{"formula": "monoclinic Mn4Al3", "sg": "C2/m", "xc": "r2SCAN meta-GGA", "net magnetization [μB per atom]": 0.0}
{"formula": "CaLa2Cu", "sg": "P4mm", "xc": "r2SCAN meta-GGA", "net magnetization [μB per atom]": 0.1}